1. BaTi<sub>2</sub>Bi<sub>2</sub> (1 0 3) surface (I4/mmm): r2SCAN work function 3.48 eV
2. Y3Al3V2O12 (Ia-3d): r2SCAN+U density 4.70 g/cm³, energy above competing phases -4 meV/atom
3. NiHfS3 (Cmcm): r2SCAN+rVV10 density 5.67 g/cm³, energy above competing phases 221 meV/atom, cohesive energy 5.23 eV/atom
4. VCo<sub>3</sub>Pd<sub>2</sub> (C2/m): r2SCAN volume 12.7 Å³ per atom
5. LaMnGe (P4/nmm): r2SCAN volume 22.9 Å³ per atom
6. InSbSiSe<sub>5</sub> (P-1): r2SCAN+rVV10 volume 27.3 Å³ per atom
7. InHfSbS<sub>5</sub> (C2/m): r2SCAN+rVV10 density 5.07 g/cm³, cohesive energy 4.43 eV/atom
8. MoAgSi<sub>2</sub> (P4mm): r2SCAN volume 14.7 Å³ per atom
9. Na3Mn2P3 (P21): r2SCAN magnetic moment 0.00 μB per atom
10. CaFeCuAs2 (P3m1): r2SCAN shear modulus 36 GPa, Young's modulus 93 GPa
11. Cs<sub>6</sub>MgSc<sub>4</sub>TiS<sub>12</sub> (P2/m): HSE06 volume 25.5 Å³ per atom
12. La<sub>2</sub>SiN<sub>2</sub>S<sub>2</sub> (P-1): r2SCAN+rVV10 density 4.78 g/cm³, energy above competing phases 180 meV/atom, cohesive energy 6.02 eV/atom
13. SrY<sub>2</sub>ZnO<sub>5</sub> (P4/ncc): PET-MAD, harmonic, on a structure that the potential relaxed and DFT didn't lowest optical phonon at Γ (negative if imaginary) by a learned potential 63 cm⁻¹, highest phonon at Γ without the LO shift by a learned potential 736 cm⁻¹, lowest phonon among the waves that double the cell (negative if imaginary) by a learned potential 42 cm⁻¹, most imaginary phonon (negative, or 0 if there is none) by a learned potential 0 cm⁻¹, top of the phonon spectrum by a learned potential 746 cm⁻¹, mean phonon frequency by a learned potential 282 cm⁻¹
14. Ag<sub>4</sub>PtSe<sub>3</sub> (I4/m): r2SCAN+rVV10 volume 19.9 Å³ per atom
15. beta-MnO2 (P42/mnm): HSE06 theoretical least direct gap 2.20 eV, density 5.30 g/cm³; vs expt.: band gap 0.25 eV (pyrolusite), density 5 g/cm³ (pyrolusite (beta, rutile type), approximate value)
16. BaOsO3 (Pm-3m): r2SCAN mean linear thermal expansion at 300 K in the full quasi-harmonic approximation by r2SCAN 8.6 10⁻⁶/K, share of the positive part of the expansion at 300 K that modes with a negative Grüneisen parameter cancel, by r2SCAN 0.00 %
17. ZnGeC (P-1): r2SCAN volume 16.4 Å³ per atom
18. ZrNO4 (P-1): r2SCAN+rVV10 formation energy -1.97 eV per atom
19. ordered Ta<sub>0.5</sub>Nb<sub>0.5</sub>Ir<sub>4</sub> (Amm2): r2SCAN bulk modulus 345 GPa
20. BaZnSb<sub>2</sub>Te<sub>5</sub> (0 2 1) surface (Cmcm): r2SCAN surface energy 0.21 J/m²
21. Sr<sub>3</sub>WCr<sub>2</sub>MnCu<sub>2</sub> (P-3m1), spin polarisation off: r2SCAN theoretical band gap 0.00 eV
22. Fe2Au5As3 (P21/c): r2SCAN+rVV10 theoretical band gap 0.00 eV
23. MoC (molybdenum monocarbide) (I4<sub>1</sub>md): r2SCAN, at 300 K with vibrations volume at 300 K with vibrations by r2SCAN 10.42 Å³ per atom
24. U<sub>2</sub>NiIr<sub>3</sub> (P6<sub>3</sub>/mmc): r2SCAN density 18.12 g/cm³, energy above competing phases 14 meV/atom, cohesive energy 6.75 eV/atom, states at Fermi level 1.15 per eV per atom